[r2SCAN meta-GGA] cubic Mn₃GeC(310) surface (Pm3̄m): electron work function = 4.2 eV
[HSE06 hybrid DFT] trigonal Ca₇MgV₄O₁₂ (P3m1): ρ = 4.06 g/cm³, energy relative to competing phases = 41 meV atom⁻¹
[r2SCAN meta-GGA] tetragonal WCo₅NiAl (P4/mmm): heat of formation = -0.1 eV/atom
[HSE06 hybrid DFT] cubic NiHfW₃O₁₂ (P2₁3): magnetization M = 0.0 Bohr magnetons per atom
[r2SCAN meta-GGA] monoclinic Ge₄Si₅O₁₈ (C2): K0 = 42 GPa
[r2SCAN meta-GGA] tetragonal Mg₂Ir₂Zn (I4/mmm): ρ = 10.86 g/cm³, energy relative to competing phases = 118 meV atom⁻¹, energy of cohesion = 4.10 eV/atom, D(EF) = 0.32 per eV per atom
[r2SCANh] monoclinic ditellurium pentoxide (P2₁): magnetization M = 0.0 Bohr magnetons per atom
[r2SCAN meta-GGA] rhombohedral Ba₂PbZrO₆(011̄2) surface (R3̄): surface energy γ = 1.1 J m⁻²
[vdW-DF3-opt2] trigonal In₆W₄Se₁₇ (P3): heat of formation = -0.5 eV/atom
[r2SCAN+rVV10] orthorhombic HgF₂·H₂O (Pnma): volume per atom = 10 Å^3/atom
[r2SCAN+rVV10] trigonal MgAuTe₂(112̄3) surface (P3̄m1): surface energy γ = 0.2 J m⁻²
[RPBE] trigonal YZr₂N₃(101̄2) surface (P3̄m1): DFT-RPBE adsorption energy E_ads of H = -0.17 eV